First-principles data

- NaAlSi (P4/nmm): DFT (r2SCAN) lattice parameter along the a axis 4.105 Å, cell length c 7.308 Å; vs observed: a = 4.122, c = 7.363 Å (anti-PbFCl type, single crystal, single-crystal XRD)